DFT results

## Zn2GeTe4(1 0 1) surface [I-42m]
r²SCAN+rVV10 results
EA (semi-local DFT): 4.61 eV
ionisation potential from a semi-local functional: 5.26 eV

## silver thioarsenate(0 1 0) surface [Pmn2_1]
r²SCAN+rVV10 results
EA (semi-local DFT): 4.87 eV
ionisation potential from a semi-local functional: 5.82 eV

## CdAsP(0 1 0) surface [I2_12_12_1]
r²SCAN+rVV10 results
remark: about 1.2 eV less on a face of like energy
EA (semi-local DFT): 4.78 eV
ionisation potential from a semi-local functional: 5.60 eV

## Pb3SnTe4(1 0 0) surface [Pm-3m]
r²SCAN+rVV10 results
EA (semi-local DFT): 3.69 eV
ionisation potential from a semi-local functional: 3.90 eV